First-principles data

We ran r²SCAN on C on P's site in zinc-blende InP (space group F-43m) (charge -1, Td symmetry, local vibrational mode: the only one, 3-fold degenerate) and found that its harmonic wavenumber is 526 cm-1, its harmonic wavenumber (64-site cell, one k-point) is 526 cm-1 and its harmonic wavenumber (¹³C in place of ¹²C at the defect's C) is 506 cm-1.

We ran GGA-PBEsol on the band of the umbrella of CH3 bonded to Si (one mode per cell) at the reacting site after the step SiH3CH3(g) → SiH2CH3* + H* (at neighbouring atoms of two dimers in one row (bare Si and bare Ge)) on adsorbate-free Si(001)-(2x1) (cell covering 2.4 square nanometres) (remark: the product may have lower forms) and found that its harmonic wavenumber is 1204 cm-1.

When the band of the antisymmetric C-H stretch of CH3 bonded to N (the 2nd highest in wavenumber of 4 such; one mode per cell) at the reacting site after the step Hf(NEtMe)4 → Hf(NEtMe)3* + NEtMe* on bare α-quartz SiO2(0001), closed by siloxane bridges (1.4 nm² cell) is calculated with r2SCAN+rVV10 (remark: such values missed their lab check in r2SCAN+rVV10; the product may have lower forms), the harmonic wavenumber is 3161 cm-1, the anharmonic wavenumber (Morse estimate) is 3034 cm-1 and the harmonic wavenumber with D in place of H is 2339 cm-1.

We ran PBEsol at r2SCAN's lattice on a N-on-O substitution in sapphire (alumina) (charge -1, C2 symmetry, local vibrational mode: the only one) (remark: its lab check passed, but had no case like this) and found that its harmonic wavenumber is 934 cm-1.

We ran r²SCAN on a defect pair of interstitial H and a Si-on-C antisite in 4H-silicon carbide (4H polytype, charge -1, Cs symmetry, local vibrational mode: the 3rd highest of 3) and found that its harmonic wavenumber is 1348 cm-1 and its harmonic wavenumber (D in place of the defect's H) is 1002 cm-1.

We ran ωB97X-D3(BJ) on gaseous AsCl3⁻ (doublet, anion of: arsenic trichloride) and found that its harmonic wavenumber (mode 1 of 6 in ascending order) is 36 cm-1, its harmonic wavenumber (mode 2 of 6 in ascending order) is 104 cm-1, its harmonic wavenumber (mode 3 of 6 in ascending order) is 156 cm-1, its harmonic wavenumber (mode 4 of 6 in ascending order) is 202 cm-1, its harmonic wavenumber (mode 5 of 6 in ascending order) is 243 cm-1 and its harmonic wavenumber (mode 6 of 6 in ascending order) is 398 cm-1.

We ran rev-vdW-DF2 on the band of the O-H stretch of hydrogen-bonded OH bonded to two Hf (one mode per cell) at the reacting site before the step O-H* + SiMe3Cl → O-SiMe3* + HCl on hydroxylated monoclinic HfO2(-111), with 2.3 terminal OH and 2.3 bridging OH per nm² (1.3 nm² cell) (remark: such values missed their lab check in r2SCAN+rVV10) and found that its harmonic wavenumber is 2949 cm-1.

We ran rev-vdW-DF2 on the band of the O-H stretch of OH bonded to two Zr (the lower in wavenumber of 2 such; one mode per cell) at the reacting site after the step O-H* + MoO2Cl2 → O-MoO2Cl* + HCl on hydroxylated monoclinic ZrO2(-111) slab carrying 4.5 bridging OH groups per square nanometer (cell covering 1.3 square nanometres) (remark: such values missed their lab check in r2SCAN+rVV10; the product may have lower forms) and found that its harmonic wavenumber is 3656 cm-1.